Computed values

When Ga-site Cr (CrGa) in gallium nitride (GaN) (charge -1, spin 2, about C3v symmetry, nucleus: Ga with 4 N at 1.91 to 1.96 Å, 3.19 Å from the atom with the most spin, mean of 3 alike) is calculated with HSE06 (remark: the isotropic part lacks core polarization), the ⁶⁹Ga principal hyperfine coupling constant (smallest in magnitude) is 6.38 MHz, the intermediate-magnitude principal value of the ⁶⁹Ga hyperfine tensor is 6.55 MHz and the gallium-69 hyperfine parameter along the principal axis of strongest coupling is 8.34 MHz.
We ran HSE06 on Ga-site Bi (BiGa) in β-Ga₂O₃ (charge +1, spin 1/2, on the Ga site with 6 O at a mean 2.00 Å, about Cs symmetry, nucleus: Ga with 6 O at 1.91 to 2.12 Å, 3.16 Å from the atom with the most spin, mean of 2 alike) (remark: the isotropic part lacks core polarization) and found that its ⁶⁹Ga principal hyperfine coupling constant (smallest in magnitude) is -12.6 MHz, its intermediate-magnitude principal value of the ⁶⁹Ga hyperfine tensor is -13.3 MHz and its gallium-69 hyperfine parameter along the principal axis of strongest coupling is -13.6 MHz.